| Formula | System | Functional | Remark | Result |
|---|---|---|---|---|
| the reaction CHNH* → CH* + NH* on Ru(10-11) | - | RPBE//rev-vdW-DF2 | not checked against measurements | reaction energy at infinite separation of the adsorbed species -1.04 eV |
| amorphous Si2N2O with surface coverages of 1.7 nm⁻² for NH2, 3.4 nm⁻² for OH and 3.4 nm⁻² for NH | reaction O-H* + HfCp(NMe2)3 → O-Hf(NMe2)3* + CpH (HfCp(NMe2)3 = (cyclopentadienyl)tris(dimethylamido)hafnium), 1.18 nm² periodic slab model | rev-vdW-DF2//r2SCAN+rVV10 | not checked against measurements; its edge-sharing tetrahedra may be unusually reactive; one patch of a glass that a learned potential made; the slab has a lower form | ΔE_rxn (separated reactants → separated products) -0.66 eV |
| CH4(ads) → CH3(ads) + H(ads) on Si-terminated CoSi2(111) | - | optB88-vdW//rev-vdW-DF2 | not checked against measurements | reaction energy at infinite separation of the adsorbed species -0.06 eV |
| amorphous GeO2 network | reaction Ge-O + H2O → Ge-OH + H-O of one molecule with one Ge-O bond, lowest identified by screening such bonds | r2SCAN+rVV10 | this method missed its lab check on reaction energies; a learned potential made the glass | energy change on reaction, starting from the free gas and the gas-free glass (negative when favoured) -0.90 eV |
| bare Mo(110) | reaction RuCpEt(CO)2 → Ru(C5H5)Et(CO)* + CO* (RuCpEt(CO)2 = dicarbonyl(cyclopentadienyl)(ethyl)ruthenium), 1.12 nm² cell | r2SCAN+rVV10 | not checked against measurements | energy change of reaction from isolated reactants to adsorbed products -4.75 eV |
| the reaction Al(Me-amd)(CH3)2* → Al(CH3)2* + Me-amd* on Al-terminated RuAl(100) | Me-amd: N,N'-dimethylacetamidinate | optB88-vdW//rev-vdW-DF2 | this method puts whole depositions too far uphill | reaction energy at infinite separation of the adsorbed species 0.23 eV |
| reaction Sc(N(CH3)2)* → Sc(CH3NCH2)* + H* on Al/Sc-terminated Al3Sc(111) | - | rev-vdW-DF2 | this method puts whole depositions too far uphill | reaction energy at infinite separation of the adsorbed species 0.01 eV |
| Al(C2H5)2Br(ads) → Al(C2H5)2(ads) + Br(ads) on Al-terminated Al3Ta(110) | - | rev-vdW-DF2 | this method puts whole depositions too far uphill | reaction energy at infinite separation of the adsorbed species 0.40 eV |
| the reaction SiH3Cl* → SiH3* + Cl* on Si-terminated hexagonal MoSi2(10-11) | - | rev-vdW-DF2 | not checked against measurements | reaction energy at infinite separation of the adsorbed species -1.02 eV |
| amorphous TiO2 with 4.1 OH per nm² | reaction OH* + aniline → NHPh* + H2O, 1.46 nm² cell | r2SCAN+rVV10 | not checked against measurements; one patch of a glass that a learned potential made | energy change of reaction from isolated reactants to adsorbed products -0.80 eV; ΔE_rxn (separated reactants → separated products) 0.05 eV; reaction energy for desorption of the gaseous product 0.86 eV |
| amorphous SiO2 with 4.1 OH per 100 Å² of surface | reaction O-H* + Ru(tmm)(CO)3 → O-Ru(CO)3(tmm·H)* (Ru(tmm)(CO)3 = tricarbonyl(trimethylenemethane)ruthenium) at a full inhibitor layer of acetic acid (bound by AcOH + OH* → C2H3O2* + H2O; 3.4 per nm²), 1.45 nm² periodic slab model | r2SCAN+rVV10 | not checked against measurements; one patch of a glass that a learned potential made; the slab has a lower form | energy change of reaction from isolated reactants to adsorbed products 0.74 eV |
| splitting of SiICH3* into CH3* and SiI* on the Mo3Si(110) surface with silicon as the outermost layer | - | RPBE//rev-vdW-DF2 | not checked against measurements | reaction energy at infinite separation of the adsorbed species 0.17 eV |